Calculated properties

Within RPBE, asymmetric coincidence-site-lattice GB in bcc Mo, Σ = 75, 52.2°, (3 -4 0)/(2 -11 10), with O interstitial (MLIP stability rank 11/142 (rank 1 most stable), solute coverage 0.67 atoms/nm²) (remark: not checked against measurements) is found to have a segregation energy, E_seg = E(segregated) − E(most stable site in bulk Mo) of -2.11 eV.